Task: estimate the r²SCAN result for triclinic ScMgNi5 [#1].
Answer: calculated VBM–CBM gap 0.00 eV

Q: What does HSE give for La2NiSnO6 [P21/c]?
A: The calculated min. direct gap is 4.81 eV, the calculated density is 7.10 g/cm³ and the signed distance to the hull of all other phases (positive above) is 12 meV/atom.

Q: What does r²SCAN+U give for monoclinic lanthanum cobaltate [#11]?
A: The shear modulus G is 80 GPa and the modulus of elasticity in tension is 207 GPa.
Experiment gives LaCoO3 (R-3c) a Young's modulus of 83 GPa (ceramic).

Task: estimate the r²SCAN result for the (001) surface of Cs3LiGe4 [Pnma].
Answer: surface energy γ 0.21 J/m²

Q: What does r²SCAN give for orthorhombic Co7Pd2B [#63]?
A: The enthalpy of formation is 0.01 eV atom⁻¹.

Task: estimate the GGA-PBEsol result for tetragonal Fe4Be3Si (102) [#140].
Answer: surface energy γ 2.77 J/m²

Q: What does r²SCAN+U give for orthorhombic BaCuFeO3 [#64]?
A: The maximum on-site magnetic moment is 3.67 Bohr magnetons, the μ0M is 0.00 T and the lowest energy among non-FM spin configurations, referenced to FM is -118 meV per magnetic atom.

Q: What does r²SCAN give for SrNb2O4 [P21/c]?
A: The mean atomic volume is 13.4 Å3/atom.

Q: What does r²SCAN+rVV10 give for monoclinic ZrAs2O5 [#15]?
A: The enthalpy of formation is -2.19 eV atom⁻¹.

Q: What does r²SCAN+rVV10 give for tetragonal Ag2GaAlTe4 [#82]?
A: The shear modulus G is 17 GPa and the modulus of elasticity in tension is 46 GPa.

Task: estimate the r²SCAN+rVV10 result for VP [P-6m2].
Answer: calculated density 5.17 g/cm³, cohesive energy (E_coh) 5.12 eV atom⁻¹ and N(EF) 0.274 per eV per atom
When VP (P63/mmc) is measured, the density is 4.993 g/cm³ (X-ray).

Q: What does r²SCAN+U give for triclinic Mg6Mo2O9 [#2]?
A: The maximum on-site magnetic moment is 1.69 Bohr magnetons, the μ0M is 0.00 T and the lowest energy among non-FM spin configurations, referenced to FM is -364 meV per magnetic atom.

Task: estimate the r²SCAN result for P2O5 [Fdd2].
Answer: calculated density 2.66 g/cm³, signed distance to the hull of all other phases (positive above) 7 meV/atom and cohesive energy (E_coh) 5.11 eV atom⁻¹
Measurements on P2O5 (Fdd2) find a density of 2.7 g/cm³ (orthorhombic). Measurements on P4O10 (phase not stated) find a cohesive energy of 1612.8 kcal/mol (crystalline, atomization enthalpy at 298 K, thermochemical enthalpies).

Task: estimate the r²SCAN+U result for Li4Co3CrO8 [R-3m].
Answer: shear modulus G 100 GPa and modulus of elasticity in tension 248 GPa

Q: What does r²SCAN give for monoclinic AlMo3N5 [#12]?
A: The enthalpy of formation is -0.74 eV atom⁻¹.

Q: What does r²SCAN give for Nb7Fe6B8 [P6/m]?
A: The maximum on-site magnetic moment is 1.83 Bohr magnetons, the μ0M is 0.00 T, the Fermi-level spin polarization magnitude is 0.00 % and the lowest energy among non-FM spin configurations, referenced to FM is -88 meV per magnetic atom.

Task: estimate the r²SCAN result for monoclinic LiY [#12] (remark: the magnetic order is undecided).
Answer: maximum on-site magnetic moment 0.42 Bohr magnetons, μ0M 0.00 T, Fermi-level spin polarization magnitude 0.00 % and lowest energy among non-FM spin configurations, referenced to FM -3 meV per magnetic atom

Task: estimate the r²SCAN+rVV10 result for UReO6 [P21/c].
Answer: mean atomic volume 15.5 Å3/atom

Q: What does r²SCAN give for orthorhombic TiSi3 [#63]?
A: The enthalpy of formation is -0.07 eV atom⁻¹.

Task: estimate the HSE result for tetragonal NbV3O4 [#99].
Answer: calculated min. direct gap 2.10 eV, calculated density 6.24 g/cm³ and signed distance to the hull of all other phases (positive above) 227 meV/atom

Task: estimate the r²SCAN+rVV10 result for monoclinic chromium disulfide [#12].
Answer: magnetic moment per atom 0.00 Bohr magnetons per atom

Q: What does r²SCAN give for cubic TiCo2Be (331) [#225] (NM calculation)?
A: The surface energy γ is 3.15 J/m².

Task: estimate the r²SCAN result for rhombohedral YSc4N5 [#166].
Answer: magnetic moment per atom 0.00 Bohr magnetons per atom

Task: estimate the r²SCAN result for rhombohedral ScFe [#166].
Answer: calculated density 4.93 g/cm³, signed distance to the hull of all other phases (positive above) 42 meV/atom, cohesive energy (E_coh) 4.43 eV atom⁻¹ and N(EF) 0.94 per eV per atom